Q: What does HSE give for Cu2ZnGaTe4 (space group Ama2) (remark: doubtful: it includes the strain energy of another functional's geometry)?
A: The formation energy is -0.36 eV per atom.

Q: What does TM give for As4Te3 (space group R-3m) (remark: doubtful: it includes the strain energy of another functional's geometry)?
A: The formation energy is 0.02 eV per atom.

Task: estimate the AM05 result for IrNi8 (space group I4/mmm) (remark: doubtful: it includes the strain energy of another functional's geometry).
Answer: formation energy 0.02 eV per atom

Q: What does LDA give for BaAgLiSe2 (space group Cmme) (remark: doubtful: it includes the strain energy of another functional's geometry)?
A: The formation energy is -1.13 eV per atom.

Task: estimate the vdW-DF2 result for Mn3Ir (space group I4/mmm) (remark: doubtful: it includes the strain energy of another functional's geometry).
Answer: formation energy 0.05 eV per atom

Q: What does PET-OMat-S (machine-learned potential) give for Pt2Ti3Si4 (space group P3m1)?
A: The formation energy is -0.49 eV per atom.

Task: estimate the MACE-MPA-0 (machine-learned potential) result for IrPtCu3Al5 (space group P4mm).
Answer: formation energy -0.48 eV per atom

Q: What does GGA-PBEsol give for Nb2Co2GaAs (space group I-42d)?
A: The formation energy is -0.55 eV per atom.